Calculated properties

- LaTaO₄ (lanthanum tantalate) in P2/c, #13, (010) surface plane, thickness t = 17.0 Å: DFT (r2SCAN) mean nearest-neighbor separation 1.988 Å, vertical distance between the film's topmost and bottommost nuclei 16.02 Å, minimum distance between any two atoms 1.835 Å
- ordered AlSe₀.₇₅S₀.₂₅ in P3m1, #156, Seᵢ⁰, 32-atom supercell: HSE06@PBE computed largest gap near EF 1.710 eV, computed E_gap (HOMO-LUMO) 1.710 eV
- In2PSb in P3m1, Si substituting for Sb, under +0.5% of biaxial strain in the (0001) plane, 1 in 9: DFT-LDA a 4.351 Å, lattice constant c 7.111 Å, average distance from the dopant site to its 4 nearest neighbors 2.547 Å, atomic volume change ΔΩ/Ω0 -0.389 %
- xenotime-type lutetium phosphate(110) slab, thickness t = 4.8 Å: DFT (PBEsol) computed band gap Eg 4.3 eV; vs measured: bulk LuPO4 (I41/amd): band gap 8.27 eV (approximate value)